Computed values

formula; symmetry; system; theory; remark; result
HfO2/SiO2 bilayer on (001)-oriented Si0.75Ge0.25 epitaxially strained to the Si lattice; -; "Si atom (bonded to 3 Si at 2.35 to 2.41 Å; 2.2 Å from the defect's centre; 7.3 Å into the Si0.75Ge0.25 from the Si0.75Ge0.25/SiO2 interface at the channel's lower face) at a Si vacancy (charge -1; spin moment 1 μB; 7.3 Å into the Si0.75Ge0.25 from the Si0.75Ge0.25/SiO2 interface at the channel's upper face) in a stack"; HSE06 hybrid DFT; "one small model of the interface; the alloy is an ordered stand-in"; silicon partial atomic charge (IAO scheme, ground state) -0.08 e
(10-10) face of beta-Si3N4, initially pristine, after hydrogen adsorption to a coverage of 6.0 atoms per nm²; -; 1.32 nm² slab cell; r2SCAN+rVV10; "a rebuilt layer, which a real surface needn't reach; from a provisional projection"; "ICOHP_avg,before of retained N–Si back bonds for surface N that ends up bonded to 1 added H -10.63 eV; average N-Si back-bond ICOHP after surface modification (unbroken bonds, surface N with 1 added H) -8.51 eV"
reaction SiH4* → SiH3* + H* on Ni/Si-terminated NiSi(111) with 1.9 dmap (1-dimethylamino-2-propoxide) per nm² preadsorbed; -; 1.54 nm² cell, dmap: 1-dimethylamino-2-propoxide; RPBE//rev-vdW-DF2; the layer has a lower arrangement that the search missed; apparent activation energy relative to the gas-phase reactant 0.78 eV
reaction Hf(MeCp)* → Hf* + (MeCp)* on Hf/N-terminated HfN(100); -; -; RPBE//rev-vdW-DF2; DFT didn't follow the whole path; reaction barrier measured from the adsorbed reactant 2.00 eV
freestanding (001)-oriented monoclinic Hf0.5Zr0.5O2 (P21/c) thin film with a thickness of 6 cation layers; -; Hf and Zr in alternate planes, 2×1 cell, bare, doped with 1 Sr for Hf and 1 O vacancy per 53 Å² cell, dopants in the middle layers; r2SCAN+rVV10; "not checked against measurements; the k-mesh can miss a band edge"; "IE at the face with the higher vacuum level in the undoped film 7.27 eV; vacuum level minus VBM at the face whose vacuum level was lower before doping 7.35 eV; EA, face with the higher undoped vacuum level 3.75 eV; electron affinity at the face with the lower vacuum level before doping 3.83 eV; calculated Eg (counting any surface states) 3.5 eV"
bare β-Ga2O3(010); -; reaction H2 → H* + H* (dissociative adsorption), 1.37 nm² cell; HSE06-D3(BJ)//r2SCAN+rVV10; r2SCAN+rVV10 missed its lab check on barriers; "transition-state energy relative to the adsorbed state 0.06 eV; apparent barrier referenced to separated reactants -0.20 eV"
SiCl4* → SiCl3* + Cl* step on Si-terminated NbSi2(10-12) at a CH3 precoverage of 6.5 nm⁻²; -; slab cell with a surface area of 1.53 nm²; harmonic transition-state theory on rev-vdW-DF2; "this method missed its lab check on clean surfaces' barriers; the surface itself rearranges; the barrier may be too high, as the path starts above the reactants' lowest state; may include a further rebuilding of the surface; the barrier may be too low, as DFT didn't follow the whole path; may be too fast, as any rise to the separated fragments isn't counted"; "lg(k_fwd/s⁻¹) at 200 °C -1.7; lg(k_fwd/s⁻¹) at 300 °C 0.9; lg(k_fwd/s⁻¹) at 400 °C 2.8"
BP:S (F-43m, [S] = 1.3×10²¹ cm⁻³, 3.12% of the P sublattice); -; periodic dopants in the neutral charge state, lattice vectors of the r2SCAN-relaxed undoped host, spin-orbit effects omitted; r2SCAN meta-GGA; not checked against measurements; dopant scattering strength for electrons 0.04 eV from the band edge at scattering vector 0.69 Å⁻¹, as rms matrix element times cell volume 6 eV Å³
CuAl2; I4/mcm; mode I cleavage on (110), C16 structure, cleaved between planes 1.35 Å apart, 1 Al per surface cell in the outer layer of one face and 2 Al per cell on the other; RPBE on rescaled r2SCAN geometries; not checked against measurements; "work of cleavage into two relaxed (1×1) surfaces 1.999 J m-2; unrelaxed cleavage energy (total for both faces) 2.09 J m-2; peak cohesive stress in unrelaxed cleavage, approximated by the stress at r2SCAN's peak-stress opening 14.5 GPa"
W(NtBu)2(NMe2)2 adsorbed on α-cristobalite SiO2(101) with 4.9 F per nm²; -; molecularly adsorbed at 0.61 per nm²; r2SCAN+rVV10; -; "E_def(surface) 0.01 eV; energy cost of distorting the adsorbate from its free geometry to its adsorbed geometry 0.01 eV; interaction energy of the deformed adsorbate and surface -0.70 eV; dispersion component of the adsorption energy from the nonlocal correlation functional -0.53 eV"
Al(C2H5)3 adsorbed on Al/Sc-terminated Al3Sc(111) precovered with 2.5 (MeCp) per nm²; -; 2.03 nm² cell; rev-vdW-DF2; "the surface itself rearranges; may include a further rebuilding of the surface"; "total net Bader charge summed over the adsorbate atoms -0.03 e; adsorption-induced work function change 0.34 eV; maximum harmonic vibrational wavenumber of the adsorbate 2983 cm⁻¹"
diamond-cubic Ge; Fd-3m; Mn(i) center, at the measured lattice, charge +1, spin 2, about C3v symmetry, nucleus: Ge with 4 Ge at 2.43 to 2.53 Å and 1 Mn at 2.88 Å, 2.88 Å from the atom with the most spin, mean of 3 alike; PBEsol on HSE06 geometries; the isotropic part lacks core polarization; "isotropic hyperfine coupling A_iso of the ⁷³Ge nucleus -1.49 MHz; ⁷³Ge anisotropic hf coupling A_aniso (A∥ = A_iso + 2A_aniso) 0.14 MHz"
Si–O bond cleavage in SiF3-OSiH3 (a cluster model of SiO2) by OH⁻ in aqueous solution; -; associative pathway, 4 additional explicit waters, etchant concentration 1 mol/L; ωB97M-V/SMD//B3LYP-D4; "this method missed its lab check; no saddle was found, so a constrained structure stands in for it; in ωB97M-V/SMD it lies below a neighboring minimum, so is no barrier from that side"; G_rel of the Si–O bond-forming, H-transfer transition state TS1 (25 °C, zero at separated reactants) 29.0 kJ mol⁻¹
zinc-blende GaAs; F-43m; Zn on Ga's site next to a vacancy of As, net spin 0 μB at charge +2 and 1 μB at charge +1; HISS; "one charge is never the lowest (negative U); such values missed their lab check"; "Eem^vert (e⁻ capture, initial q = +2) 0.64 eV; vertical photoionization energy for electron emission from charge state +1 1.63 eV; vertical PL energy, valence band hole captured by the defect at q = +1 0.09 eV; vertical optical ionization energy, hole to the valence band, initial charge state +2 1.08 eV"
a-InZnO (In:Zn = 5:1); -; "O atom (bonded to 3 In; to 3 In and 1 Zn without the defect; 3.12 Å from the defect) at an O vacancy (charge +2; the missing O was bonded to 3 In; nearest metals In at 2.2 Å, In at 2.4 Å, In at 2.7 Å, Zn at 2.9 Å and In at 3.4 Å)"; r2SCAN meta-GGA; "such values missed their lab check; a learned potential made the glass; the sign means little, as η is near 1"; "¹⁷O NMR quadrupolar coupling parameter C_Q -4.17 MHz; quadrupolar asymmetry parameter ηQ 0.96"
m-HfO2; -; (Sn(Hf)–N(i)) defect complex, charge 0, spin 1/2, about C1 symmetry, nucleus: Sn with 5 O at 2.02 to 2.14 Å and 1 N at 2.09 Å, part of the defect, 2.09 Å from the atom with the most spin; DD-PBE0 on HSE06 geometries; the isotropic part lacks core polarization; "isotropic ¹¹⁹Sn hyperfine coupling constant A_iso 223 MHz; anisotropic part (A∥ − a)/2 of the ¹¹⁹Sn hyperfine interaction 5.92 MHz"
gaseous HfF4; -; name: hafnium tetrafluoride; binary-encounter-Bethe (BEB) theory on G0W0 levels//ωB97X-D3(BJ); not checked against measurements; "kiz (Maxwellian, Te = 2 eV) 1.9e-17 m³/s; kiz (Maxwellian, Te = 3 eV) 3.6e-16 m³/s; kiz (Maxwellian, Te = 5 eV) 4.3e-15 m³/s; kiz (Maxwellian, Te = 10 eV) 3.4e-14 m³/s"
monoclinic ZrO2; P2_1/c; (Hf(Zr)–Mg(Zr)) defect complex, charge -1, spin 1/2, about C1 symmetry, nucleus: O with 3 Zr at 2.03 to 2.18 Å, 2.87 Å from the atom with the most spin; r2SCAN on HSE06 geometries; "this charge is never the stable one; in a test radical the isotropic part was over 25% off the all-electron value"; "isotropic ¹⁷O hyperfine constant A_iso -6.89 MHz; ¹⁷O dipolar hyperfine coupling T (A∥ = a_iso + 2T) -6.82 MHz"
cleavage of CH3CH2I* into CH2CH2I* and H* on the (111) face of iridium predosed with 2.5 Me-amd per square nanometre; -; 1.61 nm² cell, Me-amd: N,N'-dimethylacetamidinate; harmonic transition-state theory on RPBE//rev-vdW-DF2; the reactant is unbound in this method, so this means little; "lg(k_fwd/s⁻¹) at 200 °C 3.7; lg(k_fwd/s⁻¹) at 300 °C 5.2; lg(k_fwd/s⁻¹) at 400 °C 6.3"
Sc solute at a symmetric Σ11 (332)/[1-10] tilt boundary in BCC Mo; -; replacing Mo, 1.07 solute atoms per nm²; r2SCAN + Landauer transport; "this method missed its lab check on pure metals' clean boundaries; may not be converged"; "change in specific resistance relative to the clean grain boundary -0.017 fΩ m²; specific resistance 0.897 fΩ m²; mean reflection coefficient for electrons 51.9 %; Landauer conductance per unit area 0.5787 ×10¹⁵ S/m²"
H transfer to the surface (Si3H8* → SiH3SiHSiH3* + H*) on the Si-terminated CoSi2(111) slab with a preadsorbed Cl layer of 9.0 atoms nm⁻²; -; slab cell with a surface area of 1.12 nm²; harmonic transition-state theory on RPBE//rev-vdW-DF2; "the surface itself rearranges; the layer rearranges into a higher form than its reference, and a lower one may exist; may include a further rebuilding of the surface"; "log10 of the backward rate constant in site⁻¹ s⁻¹ at 300 °C and unit coverages 7.3; decadic logarithm of the reactive sticking coefficient at 300 °C in the absence of blocking by the layer -37.6"
normal Si-O bond close to the Si(001)/Si4O5N2 interface; -; 1.4 Å into the amorphous Si4O5N2 from interface 1, total charge 0, reaction: among the atoms of Si-O + H2, a step that breaks H-H and forms Si-H and O-H; r2SCAN + harmonic transition-state theory; "one path at one site in one model; a more direct path may be much lower; only H's modes are counted; no tunnelling; not checked against measurements"; "KIE (kH/kD) of the forward reaction at 125 °C 1.3; KIE (kH/kD) of the forward reaction at 400 °C 1.6"
rhombohedral Bi2Te3; -; Ba(Bi) center; HSE06 hybrid DFT; -; "r_min(Ba–Te), charge state q = +1 3.34 Å; displacement of Ba from the lattice site in charge state +1 0.32 Å; r_min(Ba–Te), charge state q = -1 3.36 Å; displacement of Ba from the lattice site in charge state -1 0.05 Å"
the gas-phase dissociative electron attachment e⁻ + PtCp2 → PtCp + Cp⁻; -; -; B2GP-PLYP-D3(BJ)//ωB97X-D3(BJ); not checked against measurements; thermodynamic threshold (T = 0 K) 1.89 eV
α-GaN; -; (Zn(Ga)–v(Ga)) defect complex, net spin moment: 2 μB for charge -2, 1 μB for charge -3, metastable defect configuration for charge -3; r2SCAN + one-dimensional multiphonon theory with HSE06 coupling; "the pair isn't bound at some charges; from an extrapolated curve; such values missed their lab check badly, and real capture can be far faster"; direct multiphonon electron capture cross-section at 300 K, charge state -2 1.8e-20 cm²
ZnF2(110) carrying one additional ZnF2 formula unit; -; ligand transfer F* + SiCl2(CH3)2 → Cl* + SiFCl(CH3)2, which hands Cl to the added Zn atom (originally bonded to 5 F), 1.65 nm² slab cell; r2SCAN+rVV10; "not checked against measurements; the product has a lower form"; "energy of reaction between the separated reactants and the separated products -0.44 eV; energy of the desorbed gaseous product relative to its adsorbed state 1.34 eV"
4H-SiC; -; (B(Si)–O(i)) defect complex, 4H polytype, charge 0, C1 but nearly Cs symmetry, local vibrational mode: the highest of 3, shared by the defect's O and B; PBEsol at r2SCAN's lattice; -; harm. freq. 1200 cm⁻¹
gas-phase ligand-exchange reaction TiH2Cl2 + AlH3 → TiH3Cl + AlH2Cl; -; -; PW6B95-D3(BJ)//ωB97X-D3(BJ); not checked against measurements; 298 K reaction enthalpy 46.1 kJ mol⁻¹
interstitial oxygen near the HfO2/Ge(001) heterointerface; -; 1.1 Å into the Ge from interface 1, the upper (001) face of Ge against HfO2, bonded to 2 Ge at charge +2, bonded to 1 Ge + 1 Hf at charge -2; HSE06 hybrid DFT; "one site in one model; includes a wider rearrangement of the stack; not converged with the cell's size; this method missed its lab check"; U_eff = E(q+1) + E(q−1) − 2E(q) at q = +1 -0.77 eV
In-Ga-Zn oxide (amorphous, 3:1:1 metal atomic ratio); -; "O atom (bonded to 3 In and 1 Zn; 3.36 Å from the defect) at an O vacancy (charge +2; the missing O was bonded to 2 In and 1 Ga; nearest metals Ga at 2.1 Å, In at 2.2 Å, In at 2.3 Å, In at 3.1 Å and Zn at 3.4 Å)"; LAK on r2SCAN geometries; "such values missed their lab check; a learned potential made the glass; the sign means little, as η is near 1"; ¹⁷O NMR quadrupolar coupling parameter C_Q -2.98 MHz
zinc-blende AlAs; F-43m; (v(As)–H(i)) defect complex, charge state +2; r2SCAN meta-GGA; "such values missed their lab check, which had only other elements; one k-point can split like atoms by about 0.3 eV"; "initial-state shift in Al 2p core-electron binding energy (ΔCEBE) from its perfect-crystal value, for a single atom 2.0 Å from the defect center 0.35 eV; initial-state Al 2p core-level shift (CLS) in binding energy vs. pristine bulk, mean over 3 atoms 3.1 Å from the defect centre 1.23 eV"
HfZrO4; Pc; (La(Zr)–W(Hf)) defect complex, polar orthorhombic phase, Hf and Zr in alternate (001) planes, charge -3, spin 1, about C1 symmetry, nucleus: O with 2 Zr at 2.00 to 2.10 Å and 1 W at 2.07 Å, 2.07 Å from the atom with the most spin; HSE06 hybrid DFT; -; "isotropic ¹⁷O hyperfine constant A_iso -3.72 MHz; ¹⁷O dipolar hyperfine coupling T (A∥ = a_iso + 2T) 2.74 MHz; spin density integrated over the atom's Voronoi cell 0.073 electrons; site-projected net spin of s character (PAW sphere) 0.001 electrons; p-projected spin magnetization within the atom's PAW sphere 0.024 electrons"